Ca5Al5Sn (P-6m2), (0001) surface; r²SCAN; surface energy 0.62 J/m2
triclinic Cr1 F1 K1 O3 (P1); HSE06+D3; computed band gap 4.45 eV
monoclinic Ag4 Ge2 Hg1 S7 (Cc); HSE06; computed least direct gap 1.68 eV
orthorhombic Ba1 N1 Ni1 (Pnma); r²SCAN; shear modulus 27 GPa; Young's modulus 70 GPa
K2NaAlAs2 (Ibam); r²SCAN; electronic permittivity by r2SCAN 5.75
monoclinic Bi1 S2 (C2/m), temperature: 600, bands: hse06, doping: 19; Boltzmann transport with scattering in proportion to the density of states (r²SCAN's bands fitted to HSE06's, with spin-orbit coupling); Seebeck coefficient with 10¹⁹ electrons per cm³ at 600 K, with scattering in proportion to the density of states -243 μV/K; Seebeck coefficient with 10¹⁹ holes per cm³ at 600 K, with scattering in proportion to the density of states 343 μV/K
tetragonal Cd1 F4 Sr1 (I4_1/a); HSE06; computed band gap 6.44 eV
MnAs2S4 (C2/m); HSE06; computed band gap 1.59 eV